According to r²SCAN+rVV10 with HSE06 band edges, the H interstitial in rock-salt strontium telluride (remark: further charges may be stable) has a (+/−) charge transition level above the VBM of 1.21 eV and a (+/−) charge transition level below the CBM of 1.23 eV.

At the r2SCAN level, the (110) facet of La3Ru4Sn13 in No. 223 (Sn-terminated, with LaRu2 beneath and, on the other side, terminated by 2 Sn, with La beneath) shows an average surface energy of the two slab faces of 1.02 J/m2 and a half the trace of the mean surface stress tensor (tensile positive) of 0.6 N/m.